{"formula": "C5H5NO3", "sg": "Pnma", "case": "at 1 GPa", "xc": "HSE06+D3(BJ)", "calculated direct band gap [eV]": 4.993}